DFT results

[r²SCAN] tungsten (space group Pm-3n, no. 223), antimony diffusion via vacancies, replacing tungsten, with a tungsten-site vacancy as its partner: antimony Bader net charge in the minimum-energy state = -0.14 e, local magnetic moment on Sb in the most stable configuration = 0 μB, defect-induced volume change upon relaxation, lowest-energy state = -3.7 Å^3, d_min(Sb-W) in the lowest-energy configuration = 2.75 angstrom
[r²SCAN] Sb on W's site in amorphous Ru46W28N26, mean over sites (remark: a learned potential made the glass): net Bader charge of Sb = 0.84 e, Bader atomic volume of Sb = 15.7 Å^3, magnetic moment on Sb = 0 μB, minimum interatomic distance to Sb = 2.16 angstrom